DFT results

crystal	symmetry	system	method	heat of solution of Ge on Nb's site [eV]	heat of solution of Ge on Nb's site at saturation [eV]	change of volume by one atom of Ge on Nb's site [Å³]	binding energy of Ge on Nb's site with a vacancy [eV]
Nb2C	P-3m1	isolated Ge solute atom	DFT (r2SCAN)	2.47	3.65	-0.5	1.55